Crystal; Space group; System; Functional; Remark; Net magnetic moment [μB per atom]
Mn2FeCo5; C2/m; -; PBE; -; 2.02
RhCo; P-6m2; (11-20) facet, 8.0 Å thick film; PBE; -; 1.36
β-MnO2; P42/mnm; -; PW91; not the ground state; 1.00
FeGaCl6; R3; nanosheet, 2 monolayers; LDA; -; 0.55
Sr2MnSnO6; P-3m1; -; AM05+U; -; 0.30
CaMnSn; P4/nmm; -; BLYP; not the ground state; 1.18
MnMoO4; P2/c; -; LDA; not the ground state; 0.41
inverse Heusler Mn2CoAl; -; (110) facet, 4.0 Å thick film; PBE; -; 2.13